Simulation summary

crystal & symmetry & case & functional & remark & result \\
\hline
amorphous 5:1:3 indium-gallium-zinc oxide & - & O atom (bonded to 2 In and 2 Zn; 3.80 Å from the defect) at interstitial H (charge -1; as a hydroxyl; nearest metals Zn at 2.5 Å, Zn at 2.6 Å, Zn at 2.6 Å, In at 2.9 Å and In at 2.9 Å) & HSE06 on r2SCAN geometries & such values missed their lab check; a learned potential made the glass; metals trap two of the electrons, and in HSE06 such forms are almost never as stable as charge +1; includes a lasting rearrangement of the glass & ¹⁷O NMR quadrupolar coupling parameter C_Q 3.18 MHz \\
non-crystalline Ga2O3 & - & O atom (bonded to 3 Ga; 3.05 Å from the defect) at an O vacancy holding two H (charge +2; as one H on metal and a hydroxyl; the missing O was bonded to 4 Ga; nearest metals Ga at 1.8 Å, Ga at 2.1 Å, Ga at 2.2 Å, Ga at 2.4 Å and Ga at 3.3 Å) & HSE06 on r2SCAN geometries & such values missed their lab check; a learned potential made the glass & ¹⁷O NMR quadrupolar coupling parameter C_Q 5.41 MHz \\
reaction MoH2Cp2* + O* → MoH2(cyclo[CCHCHCHCH])(Cp)* + OH* on Mo(111) & - & - & harmonic transition-state theory on RPBE//rev-vdW-DF2 & - & log10 k_fwd (s⁻¹ per site, unit coverages) at 200 °C 7.6; log10 k_fwd (s⁻¹ per site, unit coverages) at 300 °C 8.5; log10 k_fwd (s⁻¹ per site, unit coverages) at 400 °C 9.2; 300 °C reverse rate constant per site at unit coverages, log10(k/s⁻¹) -4.4 \\
cubic Cu (copper) & #225 & substitutional Ar on the Cu site at the 1/2⟨110⟩ edge dislocation, 1/2⟨110⟩(111) slip system, dislocation line along ⟨112⟩, one defect every 8.7 Å along the dislocation & RPBE on PBEsol geometries & the same calculation in r2SCAN missed its lab check & defect–dislocation binding energy, positive for attraction 0.78 eV \\
interstitial H in a non-crystalline In-Ga-Zn mixed oxide (In:Ga:Zn = 2:3:1 by moles of metal) & - & 174-atom supercell, sample 1, EF at the CBM, referenced to ½H2 & r2SCAN meta-GGA & a learned potential made the glass; not checked against measurements; includes a lasting rearrangement of the glass & most-stable-site formation energy (charge -1, OH plus two adjacent trapped electrons) 0.69 eV \\
cubic ZnTe (zinc telluride) & #216 & Se substituting for Te at an intrinsic stacking fault (ISF) on (111), net charge 0 e & r2SCAN meta-GGA & not checked against measurements & segregation energy at the site closest to the fault plane (negative = bound) 0.012 eV; ΔE_seg (most favorable site near the fault, negative = segregation favored) 0.004 eV; change in fault energy per 1% of sites, estimated for a dilute random solid solution -0.1 mJ/m² \\
elemental silicon-I & - & Cl-S pair (Cl_i–S_Si), charge 0, spin 1/2, about Cs symmetry, nucleus: Si with 4 Si at 2.35 to 2.36 Å, 5.57 Å from the atom with the most spin & r2SCAN on HSE06 geometries & the isotropic part lacks core polarization & isotropic hyperfine constant a(²⁹Si) -38.8 MHz; axial spin-dipolar term b of the ²⁹Si A-tensor (A∥ = a_iso + 2b) -1.99 MHz \\
amorphous HfO2 with 6.7 OH per nm² & - & reaction O-H* + HfCp(NMe2)3 → O-Hf(C5H5)(NMe2)2* + HNMe2 (HfCp(NMe2)3 = (cyclopentadienyl)tris(dimethylamido)hafnium) at a full inhibitor layer of isopropanol (bound by iPrOH + OH* → C3H7O* + H2O; 5.0 per nm²), 1.19 nm² cell & r2SCAN+rVV10 & not checked against measurements; a surface atom is drawn up, over an unknown barrier; from a constrained structure, not a true saddle; one patch of a glass that a learned potential made & transition-state level, with the zero of energy at the separated reactants 5.72 eV; transition-state energy relative to the adsorbed state 6.49 eV; ΔE‡ shift of the TS level by the inhibitor (inhibited − uninhibited, best site on each) 7.45 eV \\
gas-phase reaction Al(CH3)3 + SiF(OSiH3)3 → Al(CH3)2F + Si(CH3)(OSiH3)3 & - & second reactant: a molecular model of a fluoride; surface modeled: silica & ωB97X-D3(BJ) & - & length of the new aluminum–fluorine bond in the first reaction product 1.67 Å; Mayer bond order (MBO) of the newly formed Al–F bond in the first product 1.06; Hirshfeld charge of Al in the first product 0.65 e; length of the newly formed Si–C bond in the second product 1.84 Å; second-product Mayer bond order for the newly created Si–C bond 1.22; net charge on the second product's reaction-site silicon from Hirshfeld population analysis 0.57 e \\
amorphous 3:1:2 indium-gallium-zinc oxide & - & O atom (bonded to 4 In at 2.13 to 2.45 Å), sample 1, generated by quenching, no defect introduced & r2SCAN with semicore states & such values missed their lab check; a learned potential made the glass & ¹⁷O NMR quadrupolar coupling parameter C_Q 3.02 MHz \\
amorphous HfO2 and amorphous SiO2 between TiN(001) electrodes with 1.7 more O per nm² & - & Si atom (bonded to 4 O at 1.63 to 1.67 Å; 2.3 Å from the defect's centre; 3.5 Å into the amorphous SiO2 from the electrode's outer plane) at interstitial H (2.3 Å into the amorphous SiO2 from the electrode's outer plane) in a stack & PBEsol ΔSCF on r2SCAN geometries & atoms' shifts narrowly missed their lab check; one small model of the interface; the oxide's binding energies are probably too high & EB(Si 2p) relative to EF, calibrated to one measured peak 103.82 eV \\
rutile TiO2 supercell (8 formula units) with 1 Sn substituting for Ti & - & (101) film commensurately strained to IrO2, P-1 symmetry, axes in the ideal rutile setting, single-domain response at constant strain and 0 K & r2SCAN+rVV10 with PBEsol's Born charges and ε∞ & this method missed its lab check; for one orientation of the dopants; undoped rutile TiO2 comes out much too soft & effective dielectric constant perpendicular to the film plane over a ±1 MV/cm field range 201; electric-field-induced polarisation normal to the film plane at 1 MV/cm 17.74 μC cm⁻²; electrostatic energy density stored at 1 MV/cm along the film normal 6.66 J/cm³ \\
the reaction AlBrCl2* → AlBrCl* + Cl* on Al/Sc-terminated Al3Sc(111) & - & - & optB88-vdW//rev-vdW-DF2 & this method puts whole depositions too far uphill & energy of reaction with all species adsorbed separately -0.10 eV \\
amorphous 1:3:2 indium-gallium-zinc oxide & - & O atom (bonded to 2 Ga and 1 Zn at 1.81 to 1.91 Å), sample 1, generated by quenching, no defect introduced & r2SCAN meta-GGA & such values missed their lab check; a learned potential made the glass & ¹⁷O NMR quadrupolar coupling parameter C_Q 5.04 MHz; quadrupolar asymmetry 0.25 \\
amorphous In-Ga mixed oxide with a molar In-to-Ga ratio of 1:1 & - & 36 Ga atoms, sample 1, generated by quenching, no defect introduced & r2SCAN meta-GGA & not checked against measurements; a learned potential made the glass & site-averaged Ga 1s binding energy shift ΔEB neglecting final-state effects for the 21 atoms with a first coordination shell of 4 O, relative to the overall Ga average 0.05 eV; site-averaged Ga 1s binding energy shift ΔEB neglecting final-state effects for the 13 atoms with a first coordination shell of 5 O, relative to the overall Ga average -0.05 eV \\
bare Cu(111) surface versus a methylated amorphous SiO2 surface used to model SiOCH, with 2.8 Si-CH3 and 1.4 OH per nm² & - & initial uptake of RuO4 after the inhibitor hexafluoroacetylacetone (enol) (100 Pa; a layer with a one-molecule gap in each cell wherever it stays), partial pressure of the precursor: 10 Pa & transition-state theory on r2SCAN+rVV10 (no better than guessing on published processes) & this method missed its lab check on sticking probabilities; first steps on ideal surfaces, not a film's selectivity; one patch of a glass that a learned potential made; the slab may have a lower form; this approach missed its lab check on selectivity; uptake on Cu(111) may be too high; uptake on SiOCH may be too low & log10 of the relative uptake rate on Cu(111) versus SiOCH at 150 °C 13.2; log10 of the relative uptake rate on Cu(111) versus SiOCH at 250 °C 11.5; log10 of the relative uptake rate on Cu(111) versus SiOCH at 350 °C 10.2 \\